r²SCAN predicts that BaCrS3 (barium chromium sulfide) in Cm has a resistivity times mean free path along worst axis of 118 ×10⁻¹⁶ Ω m² and a spin polarisation of current of 75 %.